Calculated properties

Calculations on SrMg2Sn2 (space group P21/m) with r2SCAN yield a states at the Fermi level of 0.13 per eV per atom.
Calculations on HfFe6P4 (space group P-6m2) with r2SCAN yield a states at the Fermi level of 0.18 per eV per atom.